{"formula": "ZnAlSbS", "sg": "#160", "case": "on the lattice of CdAlSbS", "xc": "r2SCAN meta-GGA", "mean distance to the nearest neighbour [Å]": 2.495, "mean distance from the Zn site to its 4 nearest neighbours [Å]": 2.636}
{"formula": "BaBe2CdB2O6F2", "sg": "#147", "case": "on the lattice of BaBe2ZnB2O6F2", "xc": "HSE06 hybrid DFT", "mean distance to the nearest neighbour [Å]": 1.591, "mean distance from the Cd site to its 6 nearest neighbours [Å]": 2.278}
{"formula": "HfH2S2", "sg": "#12", "case": "on the lattice of HfH2Se2", "xc": "r2SCAN+D3(BJ)", "mean distance to the nearest neighbour [Å]": 1.837, "mean distance from the S site to its 3 nearest neighbours [Å]": 2.566}
{"formula": "RuPd3", "sg": "#221", "case": "on the lattice of FePd3", "xc": "r2SCAN meta-GGA", "mean distance to the nearest neighbour [Å]": 2.732, "mean distance from the Ru site to its 12 nearest neighbours [Å]": 2.732}
{"formula": "Pb4ZnS5", "sg": "#79", "case": "on the lattice of Pb4CdS5", "xc": "HSE06 hybrid DFT", "mean distance to the nearest neighbour [Å]": 2.631, "mean distance from the Zn site to its 5 nearest neighbours [Å]": 2.558}
{"formula": "Sn2Cd3STe4", "sg": "#12", "case": "on the lattice of Sn2Ge3STe4", "xc": "r2SCAN meta-GGA", "mean distance to the nearest neighbour [Å]": 2.913, "mean distance from the Cd site to its 6 nearest neighbours [Å]": 2.987}
{"formula": "Mg2RhIn", "sg": "#63", "case": "+3.6% shear strain between [001] and [010]", "xc": "r2SCAN meta-GGA", "mean distance to the nearest neighbour [Å]": 2.800, "shortest distance from Mg to its first shell of neighbours [Å]": 2.782, "longest distance from Mg to its first shell of neighbours [Å]": 3.064}
{"formula": "ZrTe5", "sg": "#63", "case": "+2.25% shear strain between [001] and [010]", "xc": "r2SCAN+D3(BJ)", "mean distance to the nearest neighbour [Å]": 2.885, "shortest distance from Zr to its first shell of neighbours [Å]": 2.962, "longest distance from Zr to its first shell of neighbours [Å]": 2.997}
{"formula": "NiAg8", "sg": "#139", "case": "+6.75% shear strain between [001] and [100]", "xc": "r2SCAN meta-GGA", "mean distance to the nearest neighbour [Å]": 2.754, "shortest distance from Ni to its first shell of neighbours [Å]": 2.742, "longest distance from Ni to its first shell of neighbours [Å]": 2.878}
{"formula": "Ti2Nb4Mo8AlAg", "sg": "C2/m", "case": "+1.6% uniaxial strain along [100], other dimensions held", "xc": "r2SCAN meta-GGA", "mean distance to the nearest neighbour [Å]": 2.731, "shortest distance from Al to its first shell of neighbours [Å]": 2.776, "longest distance from Al to its first shell of neighbours [Å]": 2.792}
{"formula": "CdSn5O6", "case": "2D slab, +0.8% biaxial strain in its plane", "xc": "r2SCAN meta-GGA", "mean distance to the nearest neighbour [Å]": 2.166, "height between the outermost atoms [Å]": 2.346, "shortest distance from Cd to its first shell of neighbours [Å]": 2.185, "longest distance from Cd to its first shell of neighbours [Å]": 2.215}
{"formula": "HgZn3S3Te", "sg": "#160", "case": "+1.6% biaxial strain in the (0001) plane, other dimensions held", "xc": "r2SCAN meta-GGA", "mean distance to the nearest neighbour [Å]": 2.429, "shortest distance from Zn to its first shell of neighbours [Å]": 2.345, "longest distance from Zn to its first shell of neighbours [Å]": 2.660}
{"formula": "Nb2AlN", "sg": "#194", "case": "+2.4% biaxial strain in the (10-10) plane, other dimensions held", "xc": "r2SCAN meta-GGA", "mean distance to the nearest neighbour [Å]": 2.386, "shortest distance from N to its first shell of neighbours [Å]": 2.212, "longest distance from N to its first shell of neighbours [Å]": 2.225}
{"formula": "LaPd", "sg": "#62", "case": "on the lattice of PuPd", "xc": "DFT (PBEsol)", "mean distance to the nearest neighbour [Å]": 2.863, "mean distance from the La site to its 7 nearest neighbours [Å]": 2.966}
{"formula": "Ta2Ni2AlIn", "sg": "#115", "case": "on the lattice of Ta2Pt2AlIn", "xc": "HSE06 hybrid DFT", "mean distance to the nearest neighbour [Å]": 2.636, "mean distance from the Ni site to its 8 nearest neighbours [Å]": 2.650}
{"formula": "epsilon-Co", "sg": "#213", "case": "-3.6% biaxial strain in the (001) plane, other dimensions held", "xc": "DFT (PBEsol)", "mean distance to the nearest neighbour [Å]": 2.268, "shortest distance from Co to its first shell of neighbours [Å]": 2.193, "longest distance from Co to its first shell of neighbours [Å]": 2.541}
{"formula": "FeCo2Ga4", "sg": "#139", "case": "+2.4% biaxial strain in the (001) plane, other dimensions held", "xc": "DFT (PBEsol)", "mean distance to the nearest neighbour [Å]": 2.478, "shortest distance from Ga to its first shell of neighbours [Å]": 2.478, "longest distance from Ga to its first shell of neighbours [Å]": 2.478}
{"formula": "DyLi2Pb", "sg": "Fm-3m", "xc": "DFT (PBEsol)", "remark": "doubtful", "mean distance to the nearest neighbour [Å]": 2.978, "lattice constant a [Å]": 6.878, "mean distance from the Li site to its 8 nearest neighbours [Å]": 2.978}
{"formula": "AgCuSe", "sg": "P63/mmc", "case": "on the lattice of NaCuSe", "xc": "DFT (PBEsol)", "mean distance to the nearest neighbour [Å]": 2.612, "mean distance from the Ag site to its 12 nearest neighbours [Å]": 3.130}
{"formula": "W6PtAl", "sg": "P4/mmm", "case": "on the lattice of W6PtNi", "xc": "r2SCAN meta-GGA", "mean distance to the nearest neighbour [Å]": 2.768, "mean distance from the Al site to its 12 nearest neighbours [Å]": 2.771}
{"formula": "Ti2Co", "sg": "#139", "case": "+2.4% uniaxial strain along [110], other dimensions held", "xc": "DFT (PBEsol)", "mean distance to the nearest neighbour [Å]": 2.554, "shortest distance from Ti to its first shell of neighbours [Å]": 2.554, "longest distance from Ti to its first shell of neighbours [Å]": 3.257}
{"formula": "VS3", "sg": "#63", "xc": "r2SCAN+D3(BJ)", "remark": "not the ground state; doubtful", "mean distance to the nearest neighbour [Å]": 2.191}
{"formula": "RuAgF6", "sg": "#148", "case": "+2.4% uniaxial strain along [0001], other dimensions held", "xc": "HSE06 hybrid DFT", "mean distance to the nearest neighbour [Å]": 1.939, "shortest distance from F to its first shell of neighbours [Å]": 1.863, "longest distance from F to its first shell of neighbours [Å]": 1.863}
{"formula": "CsScTe2", "sg": "#194", "case": "on the lattice of RbScTe2", "xc": "DFT (PBEsol)", "mean distance to the nearest neighbour [Å]": 3.083, "mean distance from the Cs site to its 6 nearest neighbours [Å]": 3.596}